First-principles data

Q: What does r2SCAN meta-GGA give for a neutral Ti vacancy in BaTiRhP2 in I-4m2 (25-atom cell, from the pure elements)?
A: The E_form is 3.02 eV.

Task: estimate the HSE06 hybrid DFT result for a neutral Cu(Pd) center in tetragonal PdAu6Cu intermetallic in P4/mmm, No. 123 (32 atoms per supercell).
Answer: average DOS within approximately ±0.4 eV of the Fermi level 0.243 states/eV per atom

Task: estimate the DFT (PBEsol) result for triclinic Fe8NiGa3 intermetallic in P1, No. 1 (closely spaced dopants).
Answer: average DOS within approximately ±0.4 eV of the Fermi level 0.818 states/eV per atom, DOS spin polarization near E_F -19.54 %, net magnetic moment of the simulation cell (spin only) 35.38 μB and highest spin moment of any atom 2.335 μB

Q: What does r2SCAN+SOC give for tetragonal Ba3CaMg2 intermetallic in P4/mmm, No. 123?
A: The average DOS within approximately ±0.4 eV of the Fermi level is 1.083 states/eV per atom.

Q: What does HISS give for a (10-10) slab of hexagonal Cu3Sn2Bi intermetallic in P63/mmc, No. 194 (film thickness 10.9 Å) (remark: doubtful: it includes the strain energy of another functional's geometry)?
A: The E_surf is 0.59 J m⁻².

Task: estimate the DFT-LDA result for TiBrClI in P21/m (remark: doubtful: the cell's symmetry or starting geometry may have kept it from a lower structure).
Answer: average DOS within approximately ±0.4 eV of the Fermi level 1.188 states/eV per atom, DOS spin polarization near E_F 11.24 % and highest spin moment of any atom 0.116 μB

Q: What does DFT (PBEsol) give for a Cr(Ti) center in L12 TiRh3 (site fraction 1/8)?
A: The energy of substitution is 1.99 eV.

Task: estimate the SevenNet-l3i5 (machine-learned potential) result for triclinic zinc indium gallium germanide Zn4In4GaGe3 in P1, No. 1 (remark: doubtful: it relaxed to a cell whose proportions differ from the given one's by over 8%).
Answer: Hill-averaged shear modulus G_H 7.61 GPa, VRH Young's modulus 21.64 GPa, highest Γ-point phonon frequency of the simulation cell 175.8 1/cm, ΔE_mix vs. C2/m ZnInGa and C2/m ZnInGe 0.942 meV atom⁻¹, isotropic Poisson ratio (VRH) 0.421 and longitudinal wave velocity of the polycrystalline aggregate 2.896 km/s

Task: estimate the EAM (force field) result for a (100) slab of orthorhombic TiNi2Cu intermetallic in Pmmn, No. 59 (film thickness 8.3 Å).
Answer: E_surf 1.67 J m⁻²

Q: What does DFT (PBEsol) give for a Ca(La) center (next to 4 Fe and 10 Sn) in monoclinic La3Fe2Sn7 intermetallic in P2/m, No. 10 (site fraction 1/6)?
A: The average DOS within approximately ±0.4 eV of the Fermi level is 0.743 states/eV per atom, the DOS spin polarization near E_F is -17.72 %, the net magnetic moment of the simulation cell (spin only) is 4.217 μB and the highest spin moment of any atom is 1.204 μB.

Q: What does r2SCAN+D3(BJ) give for TiRh5 in Cmmm?
A: The formation energy is -0.45 eV atom⁻¹.

Task: estimate the r2SCAN meta-GGA result for a Ca(Cd) center in monoclinic cesium tetraiodocadmate in P21/m, No. 11 (site fraction 1/4).
Answer: calculated maximum bandgap in the neighbourhood of the Fermi energy 3.553 eV and calculated ε(lowest unoccupied) − ε(highest occupied) 3.553 eV

Q: What does HSE06 hybrid DFT give for a (010) slab of orthorhombic MgY3Ir3Zn2 intermetallic in Amm2, No. 38 (film thickness 18.3 Å)?
A: The workfunction is 2.87 eV.

Q: What does DFT (PBEsol) give for a neutral V(Ca) center in orthorhombic CaAuAl intermetallic in Pnma, No. 62 (24 atoms per supercell)?
A: The average DOS within approximately ±0.4 eV of the Fermi level is 0.456 states/eV per atom.

Q: What does r2SCAN meta-GGA give for a neutral Mo-on-Cu antisite in MoCuAl2 in P4/mmm (32-atom cell)?
A: The average outward breathing displacement of the defect's nearest neighbours is 0.031 Å and the largest host-atom relaxation distance is 0.088 Å.

Q: What does HSE06 hybrid DFT give for a Ni(Pd) center in tetragonal HfPdCu intermetallic in P4/nmm, No. 129 (site fraction 1/8)?
A: The average DOS within approximately ±0.4 eV of the Fermi level is 0.264 states/eV per atom.